Simulation summary

compound	symmetry	method	result
tetragonal PtCuAuIn	I-4m2	r2SCAN	interband ε2 (3 eV) 11; interband ε2 (5 eV) 6.6
monoclinic Cs4AsF	C2/c	r2SCAN+rVV10	mean electron effective mass 0.23 m_e
Ti2Ge3	Cmce	r2SCAN	interband ε2 (3 eV) 18; interband ε2 (5 eV) 15
triclinic C39H32CuIOP2	P1	r2SCAN+rVV10	formation energy -0.02 eV/atom